Pb2ZrTiO6 in R3m, interstitial N / DD-RSH-CAM (remark: a lower state may be missing; the guest may have taken a host atom's site; a further charge may be stable; this method missed its lab check) / lowest charge state that is stable -3 e
sinoite (Si2ON2), arsenic at the nitrogen position (As_N) / DD-RSH-CAM (remark: a further charge may be stable) / lowest charge state that is stable -2 e